Calculated properties

crystal, system, functional, Wiberg bond order from Ru to the ligand's alcohol O, Wiberg bond order from Ru to the ligand's carboxyl O, lowest Wiberg bond order from Ru to water, highest Wiberg bond order from Ru to water
aqueous [Ru(C4H4O6)(H2O)4]⁺, "octahedral, doublet, ligand bound by 1 alcohol O and 1 carboxyl O, protonated at alcohol O and carboxyl O; ligand, in any protonation state: L-tartrate", ωB97M-V/SMD//B3LYP-D4 with no outer waters, 0.75, 0.42, 0.28, 0.38